First-principles data

SiH2Cl2 on TaSi2(10-12) with Si termination and an Br precoverage of 7.9 per nm², slab area 1.53 × 10⁻¹⁴ cm² per cell
functional: rev-vdW-DF2
remark: the surface itself rearranges; an adsorbed state may be short-lived; it may split as it lands; the layer has a lower arrangement that the search missed; may include a further rebuilding of the surface
d_Cl–Si of the adsorbed species: 2.06 Å
d_Si–H of the adsorbed species: 1.48 Å

Si2Cl6(ads) on (Ni,Si)-terminated NiSi(111) with Cl preadsorbed at 5.2 nm⁻², slab area 1.16 × 10⁻¹⁴ cm² per cell
functional: rev-vdW-DF2
d_Cl–Si of the adsorbed species: 2.05 Å
Si-Si bond length of the adsorbed species: 2.34 Å